{"compound": "PbH2S2", "space_group": "P-3m1", "method": "r2SCAN+rVV10", "elastic stiffness constant C33 [GPa]": 20.54, "elastic stiffness constant C44 [GPa]": 10.32, "isotropic Poisson ratio (VRH)": 0.340}
{"compound": "YTiGe", "space_group": "#129", "method": "DFT-HSE06", "elastic stiffness constant C33 [GPa]": 146.4, "elastic stiffness constant C44 [GPa]": 62.62, "isotropic Poisson ratio (VRH)": 0.248, "longitudinal sound velocity v_l (polycrystalline) [km/s]": 5.528, "isotropic aggregate V_S [km/s]": 3.201, "Debye temperature (elastic) [K]": 384.0}
{"compound": "Au4Ga3Bi3", "space_group": "#156", "system": "using the Au4Ga3Sb3 cell parameters", "method": "DFT-PBEsol", "elastic stiffness constant C33 [GPa]": 141.1, "elastic stiffness constant C44 [GPa]": 12.20, "isotropic Poisson ratio (VRH)": 0.438, "longitudinal sound velocity v_l (polycrystalline) [km/s]": 3.229, "isotropic aggregate V_S [km/s]": 1.073, "Debye temperature (elastic) [K]": 130.3}
{"compound": "silicon disulfide", "space_group": "#137", "method": "DFT (LDA)", "elastic stiffness constant C33 [GPa]": 35.22, "elastic stiffness constant C44 [GPa]": 13.38, "isotropic Poisson ratio (VRH)": 0.269}
{"compound": "Rb4PtAs2", "space_group": "#166", "method": "DFT (LDA)", "elastic stiffness constant C33 [GPa]": 42.03, "elastic stiffness constant C44 [GPa]": 6.75, "isotropic Poisson ratio (VRH)": 0.333, "longitudinal sound velocity v_l (polycrystalline) [km/s]": 2.699, "isotropic aggregate V_S [km/s]": 1.351, "Debye temperature (elastic) [K]": 136.8}
{"compound": "MgZnSe2", "space_group": "P-6m2", "method": "DFT-r2SCAN", "elastic stiffness constant C33 [GPa]": 66.92, "elastic stiffness constant C44 [GPa]": 26.82, "isotropic Poisson ratio (VRH)": 0.345, "longitudinal sound velocity v_l (polycrystalline) [km/s]": 4.333, "isotropic aggregate V_S [km/s]": 2.108, "Debye temperature (elastic) [K]": 246.2}
{"compound": "W2RuPd2Si4", "space_group": "P3m1", "method": "DFT-PBEsol", "elastic stiffness constant C33 [GPa]": 259.1, "elastic stiffness constant C44 [GPa]": 55.92, "isotropic Poisson ratio (VRH)": 0.371, "longitudinal sound velocity v_l (polycrystalline) [km/s]": 5.241, "isotropic aggregate V_S [km/s]": 2.372, "Debye temperature (elastic) [K]": 314.9}
{"compound": "Ce2Rh3Al", "space_group": "#166", "method": "DFT-PBEsol", "elastic stiffness constant C33 [GPa]": 273.7, "elastic stiffness constant C44 [GPa]": 16.63, "isotropic Poisson ratio (VRH)": 0.367}
{"compound": "LaZnGe", "space_group": "#194", "method": "DFT-PBEsol", "elastic stiffness constant C33 [GPa]": 114.1, "elastic stiffness constant C44 [GPa]": 59.42, "isotropic Poisson ratio (VRH)": 0.208, "longitudinal sound velocity v_l (polycrystalline) [km/s]": 4.777, "isotropic aggregate V_S [km/s]": 2.901, "Debye temperature (elastic) [K]": 338.9}
{"compound": "NiWSb2", "space_group": "#194", "method": "HSE12s", "elastic stiffness constant C33 [GPa]": 225.7, "elastic stiffness constant C44 [GPa]": 122.3, "isotropic Poisson ratio (VRH)": 0.291, "longitudinal sound velocity v_l (polycrystalline) [km/s]": 4.706, "isotropic aggregate V_S [km/s]": 2.557, "Debye temperature (elastic) [K]": 322.6}
{"compound": "MoV2N", "space_group": "#129", "method": "DFT-r2SCAN", "remark": "doubtful", "elastic stiffness constant C33 [GPa]": 410.2}
{"compound": "KLaO2", "space_group": "#194", "system": "at 10 GPa", "method": "DFT-HSE06", "elastic stiffness constant C33 [GPa]": 143.1, "elastic stiffness constant C44 [GPa]": 34.99, "isotropic Poisson ratio (VRH)": 0.318, "longitudinal sound velocity v_l (polycrystalline) [km/s]": 5.786, "isotropic aggregate V_S [km/s]": 2.991, "Debye temperature (elastic) [K]": 390.4}